DFT results

1. tetragonal Sr$_6$SiGeO$_2$ (space group P4/mmm): r²SCAN C44 39.97 GPa, polycrystalline Poisson's ratio ν (Hill average) 0.183, polycrystalline longitudinal sound velocity 5.038 km s⁻¹, polycrystalline transverse sound velocity 3.139 km s⁻¹, θ$_D$ from elastic constants 348.9 K
2. tetragonal Co$_4$Ga$_3$Sn (space group P4/mmm): PET-OMat-S (machine-learned potential) C44 46.86 GPa, polycrystalline Poisson's ratio ν (Hill average) 0.361, polycrystalline longitudinal sound velocity 4.876 km s⁻¹, polycrystalline transverse sound velocity 2.277 km s⁻¹, θ$_D$ from elastic constants 325.6 K
3. cubic TiAg$_2$Al (space group Fm-3m), in the unit cell of TiCu$_2$Al: SOGGA C44 163.8 GPa, polycrystalline Poisson's ratio ν (Hill average) 0.399
4. tetragonal Ni$_6$CuAgAl$_4$ (space group I4/mmm): PET-OMat-S (machine-learned potential) C44 101.6 GPa, polycrystalline Poisson's ratio ν (Hill average) 0.374, polycrystalline longitudinal sound velocity 5.404 km s⁻¹, polycrystalline transverse sound velocity 2.426 km s⁻¹, θ$_D$ from elastic constants 353.4 K
5. tetragonal LaPtGaN (space group P4/nmm): PET-OMat-S (machine-learned potential) C44 61.97 GPa, polycrystalline Poisson's ratio ν (Hill average) 0.320, polycrystalline longitudinal sound velocity 4.381 km s⁻¹, polycrystalline transverse sound velocity 2.252 km s⁻¹, θ$_D$ from elastic constants 286.8 K
6. tetragonal Ni$_3$Pt$_4$Cu (space group P4/mmm): EAM (force field) C44 86.45 GPa, polycrystalline Poisson's ratio ν (Hill average) 0.377, polycrystalline longitudinal sound velocity 4.128 km s⁻¹, polycrystalline transverse sound velocity 1.835 km s⁻¹, θ$_D$ from elastic constants 264.5 K
7. tetragonal CdSb$_2$ (space group I4$_1$22): PET-MAD-S 1.6 (machine-learned potential) C44 25.70 GPa, polycrystalline Poisson's ratio ν (Hill average) 0.268
8. cubic Li$_2$NiIn (space group F-43m): GGA-PBEsol C44 49.26 GPa, polycrystalline Poisson's ratio ν (Hill average) 0.301, polycrystalline longitudinal sound velocity 4.375 km s⁻¹, polycrystalline transverse sound velocity 2.333 km s⁻¹, θ$_D$ from elastic constants 319.5 K
9. Sc2GaAlN4 (space group I-4): MACE-MPA-0 (machine-learned potential) C44 76.95 GPa, polycrystalline Poisson's ratio ν (Hill average) 0.342, polycrystalline longitudinal sound velocity 7.186 km s⁻¹, polycrystalline transverse sound velocity 3.518 km s⁻¹, θ$_D$ from elastic constants 502.8 K
10. trigonal Sr$_6$SbP$_5$ (space group P31m): PET-OMat-S (machine-learned potential) C44 20.70 GPa, polycrystalline Poisson's ratio ν (Hill average) 0.273, polycrystalline longitudinal sound velocity 4.360 km s⁻¹, polycrystalline transverse sound velocity 2.435 km s⁻¹, θ$_D$ from elastic constants 259.0 K
11. rhombohedral MgSmPd$_4$In$_2$ (space group R-3m): MACE-MPA-0 (machine-learned potential) C44 17.73 GPa, polycrystalline Poisson's ratio ν (Hill average) 0.392, polycrystalline longitudinal sound velocity 3.620 km s⁻¹, polycrystalline transverse sound velocity 1.525 km s⁻¹, θ$_D$ from elastic constants 193.2 K
12. tetragonal V$_5$W$_2$ (space group I4/mmm): PET-OMat-S (machine-learned potential) C44 10.59 GPa, polycrystalline Poisson's ratio ν (Hill average) 0.428
13. cubic VRe$_2$ (space group Fd-3m): GGA-PBEsol C44 127.8 GPa, highest spin moment of any atom 0.943 μ_B, polycrystalline Poisson's ratio ν (Hill average) 0.350, polycrystalline longitudinal sound velocity 5.120 km s⁻¹, polycrystalline transverse sound velocity 2.459 km s⁻¹, θ$_D$ from elastic constants 331.4 K
14. tetragonal ZnIn$_2$GeAs$_4$ (space group I-42m): PET-OMat-S (machine-learned potential) C44 39.05 GPa, polycrystalline Poisson's ratio ν (Hill average) 0.265, polycrystalline longitudinal sound velocity 4.222 km s⁻¹, polycrystalline transverse sound velocity 2.387 km s⁻¹, θ$_D$ from elastic constants 264.9 K
15. Ru2CoPt4Cu (space group P4/mmm): r²SCAN (remark: doubtful) C44 110.0 GPa, orbital magnetic moment of the most magnetic element 0.077 μ_B, polycrystalline Poisson's ratio ν (Hill average) 0.319, polycrystalline longitudinal sound velocity 4.636 km s⁻¹, polycrystalline transverse sound velocity 2.390 km s⁻¹, θ$_D$ from elastic constants 329.5 K
16. tetragonal UAsS (space group P4/nmm): PET-OMat-S (machine-learned potential) C44 57.49 GPa, polycrystalline Poisson's ratio ν (Hill average) 0.249, polycrystalline longitudinal sound velocity 4.139 km s⁻¹, polycrystalline transverse sound velocity 2.394 km s⁻¹, θ$_D$ from elastic constants 291.6 K
17. tetragonal lead (Pb) (space group I4/mmm): optB88-vdW C44 13.71 GPa
18. NiCoSn4 (space group I422): PET-OMat-S (machine-learned potential) C44 31.37 GPa, polycrystalline Poisson's ratio ν (Hill average) 0.294, polycrystalline longitudinal sound velocity 4.128 km s⁻¹, polycrystalline transverse sound velocity 2.231 km s⁻¹, θ$_D$ from elastic constants 278.3 K
19. CaCuOS (space group P63mc): MACE-MPA-0 (machine-learned potential) C44 25.37 GPa, polycrystalline Poisson's ratio ν (Hill average) 0.329, polycrystalline longitudinal sound velocity 5.529 km s⁻¹, polycrystalline transverse sound velocity 2.794 km s⁻¹, θ$_D$ from elastic constants 365.4 K
20. rhombohedral Sr$_2$PI (space group R-3m): PET-OMat-S (machine-learned potential) C44 15.03 GPa, polycrystalline Poisson's ratio ν (Hill average) 0.241, polycrystalline longitudinal sound velocity 3.559 km s⁻¹, polycrystalline transverse sound velocity 2.079 km s⁻¹, θ$_D$ from elastic constants 209.4 K
21. tetragonal Ti$_2$NiCd$_5$ (space group I4/mmm): MACE-MPA-0 (machine-learned potential) C44 46.91 GPa, polycrystalline Poisson's ratio ν (Hill average) 0.343, polycrystalline longitudinal sound velocity 3.881 km s⁻¹, polycrystalline transverse sound velocity 1.898 km s⁻¹, θ$_D$ from elastic constants 240.2 K
22. rhombohedral Cu$_2$Zn$_3$Ga$_3$ (space group R32): PET-OMAD-S (machine-learned potential) C44 38.24 GPa, polycrystalline Poisson's ratio ν (Hill average) 0.332, polycrystalline longitudinal sound velocity 4.189 km s⁻¹, polycrystalline transverse sound velocity 2.103 km s⁻¹, θ$_D$ from elastic constants 289.7 K
23. trigonal Cr$_6$Al$_2$O (space group P-3m1): MACE-MPA-0 (machine-learned potential) (remark: doubtful: it relaxed to a cell whose proportions differ from the given one's by over 8%) C44 75.76 GPa, polycrystalline Poisson's ratio ν (Hill average) 0.282, polycrystalline longitudinal sound velocity 5.509 km s⁻¹, polycrystalline transverse sound velocity 3.035 km s⁻¹, θ$_D$ from elastic constants 395.1 K
24. trigonal RbCuGeF$_6$ (space group P312): PET-MAD-S 1.6 (machine-learned potential) C44 12.94 GPa, polycrystalline Poisson's ratio ν (Hill average) 0.416, polycrystalline longitudinal sound velocity 3.298 km s⁻¹, polycrystalline transverse sound velocity 1.251 km s⁻¹, θ$_D$ from elastic constants 164.3 K
25. CaHOBr (space group P63mc): MACE-MPA-0 (machine-learned potential) C44 13.39 GPa, polycrystalline Poisson's ratio ν (Hill average) 0.322, polycrystalline longitudinal sound velocity 4.651 km s⁻¹, polycrystalline transverse sound velocity 2.384 km s⁻¹, θ$_D$ from elastic constants 304.8 K
26. rhombohedral Cd$_3$Hg$_2$Se$_4$Te (space group R3m): PET-OMAD-S+D3(BJ) (machine-learned potential) C44 10.69 GPa, polycrystalline Poisson's ratio ν (Hill average) 0.391, polycrystalline longitudinal sound velocity 3.179 km s⁻¹, polycrystalline transverse sound velocity 1.343 km s⁻¹, θ$_D$ from elastic constants 147.9 K
27. trigonal Nb$_{10}$Sn$_7$ (space group P-31m): PET-OMat-S (machine-learned potential) C44 52.66 GPa, polycrystalline Poisson's ratio ν (Hill average) 0.316, polycrystalline longitudinal sound velocity 5.109 km s⁻¹, polycrystalline transverse sound velocity 2.652 km s⁻¹, θ$_D$ from elastic constants 325.9 K
28. MgIr2CoC (space group P4/mmm): HSE (remark: doubtful: the run may have ended in a false, metastable or unconverged electronic or spin state) C44 -44.35 GPa
29. rhombohedral MgLa$_4$Ag$_2$Zn (space group R-3m): PET-OMat-S (machine-learned potential) C44 9.85 GPa, polycrystalline Poisson's ratio ν (Hill average) 0.372, polycrystalline longitudinal sound velocity 3.089 km s⁻¹, polycrystalline transverse sound velocity 1.393 km s⁻¹, θ$_D$ from elastic constants 153.0 K
30. tetragonal Pd$_9$Ni$_2$Au (space group P4/mmm): EAM (force field) C44 70.37 GPa, polycrystalline Poisson's ratio ν (Hill average) 0.379, polycrystalline longitudinal sound velocity 4.506 km s⁻¹, polycrystalline transverse sound velocity 1.989 km s⁻¹, θ$_D$ from elastic constants 274.5 K
31. trigonal KTlHg$_2$Sb$_2$ (space group P-3m1): r²SCAN C44 11.89 GPa, polycrystalline Poisson's ratio ν (Hill average) 0.266, polycrystalline longitudinal sound velocity 2.400 km s⁻¹, polycrystalline transverse sound velocity 1.356 km s⁻¹, θ$_D$ from elastic constants 139.7 K
32. HgZnS2 (space group P63mc), on the lattice of HgZnSe2: GGA-PBEsol C44 20.55 GPa, polycrystalline Poisson's ratio ν (Hill average) 0.227, polycrystalline longitudinal sound velocity 3.376 km s⁻¹, polycrystalline transverse sound velocity 2.006 km s⁻¹, θ$_D$ from elastic constants 224.5 K